Task: estimate the r²SCAN result for MgPtCuZn (I-4m2, no. 119).
Answer: V/N 14.2 Å³ per atom

Q: What does r²SCAN give for CuV₂S₄ (F-43m, no. 216)?
A: The V/N is 17.0 Å³ per atom.

Task: estimate the r²SCAN result for CoTeS₂ (R-3m, no. 166).
Answer: Co–S nearest-neighbor distance 2.27 Å and Te–S nearest-neighbor distance 2.66 Å

Q: What does r²SCAN give for Na₃TcO₅ (P3₁21, no. 152)?
A: The mean Bader basin volume V_Bader of Na is 8.4 Å3, the mean Bader basin volume V_Bader of Tc is 9.8 Å3 and the mean Bader basin volume V_Bader of O is 16.4 Å3.